| formula | symmetry | method | remark | magnetization M [μ_B/atom] | lab value |
|---|---|---|---|---|---|
| NaRuO3 | R-3c | r²SCAN | - | 0.00 | - |
| BiMnS₂Br | C2/m | r²SCAN | - | 0.00 | - |
| MnFeCrO4 | Imma | r2SCAN+U | - | 0.43 | MnFeCrO4 (spinel, Fd-3m): saturation moment per atom 0.03 μB |
| CsMg₄P₃ | R-3m | HSEsol | - | 0.00 | - |
| KZnMnF₆ | Fddd | r²SCAN | - | 0.44 | - |
| FeSi₄P₄ | P1 | r²SCAN | - | 0.00 | - |
| Cs₇Tl₂Bi₃Sb₆ | R3m | r2SCAN+rVV10 | - | 0.00 | - |
| PtThBr | P4/nmm | r2SCAN+rVV10 | - | 0.00 | - |
| ThMnCuGe₂ | Cmme | r²SCAN | - | 0.67 | - |
| RaTe | Fm-3m | r²SCAN | - | 0.00 | - |
| TbPt₃Be₂ | P6/mmm | GGA-PBE | 4f moments left out | 0.00 | - |
| ReB2-type MnB2 | P63/mmc | r²SCAN | - | 0.00 | MnB2 (P6/mmm): saturation moment per atom 0.19 μB (per Mn atom, corrected for Mn3B4 impurity) |